Computed values

Formula, Symmetry, Case, Method, Remark, Result
melt-quenched amorphous InGaZnO4 (quench rate 3 K/ps), -, "O atom (bonded to 3 In and 1 Zn; 3.96 Å from the defect) at interstitial H (charge -1; as a hydroxyl; nearest metals Ga at 2.4 Å, In at 2.5 Å, In at 2.8 Å, In at 3.2 Å and Zn at 3.3 Å)", r²SCAN, "not checked against measurements; a learned potential made the glass; it may ionize in a larger cell; metals trap two of the electrons, and in HSE06 such forms are almost never as stable as charge +1; includes a lasting rearrangement of the glass; without the cell's charged background, about 0.2 eV higher per unit of positive charge; with the core hole its sign may differ", initial-state O 1s core-level shift (CLS) from the mean O binding energy in the defect-free film -0.31 eV; initial-state O 1s core-level shift (CLS) from the same atom's binding energy in the pristine structure -0.11 eV
C, Fd-3m, interstitial K, DD-RSH-CAM, the carriers may be the host's own; a lower state may be missing; not converged with the cell's size; this method missed its lab check, (0/+) donor level above the valence band 2.89 eV; (0/+) donor level below the conduction band 2.66 eV